{"formula": "rhombohedral InZnAuBa", "sg": "R3m", "xc": "PET-MAD-S 1.6 (machine-learned potential)", "remark": "without LO-TO splitting", "highest-frequency Γ mode without LO–TO splitting [1/cm]": 162}
{"formula": "hexagonal Ni2Si", "sg": "P-62m", "xc": "PBEsol", "mean density of states in a window of roughly ±0.2 eV centred on E_F [states/eV per atom]": 0.370}
{"formula": "tetragonal CuCsF3", "sg": "P4/mbm", "case": "(100) face, 9.7 Å film", "xc": "HSE06", "remark": "doubtful: this k-mesh is coarse for a metal", "CBM depth below vacuum [eV]": 4.40}
{"formula": "orthorhombic SnPt2La5", "sg": "Fmmm", "case": "neutral Sn-on-Pt antisite (Sn_Pt) (site 2 of 2), 32-atom cell, from the pure elements", "xc": "PBEsol", "defect formation energy [eV]": 0.92}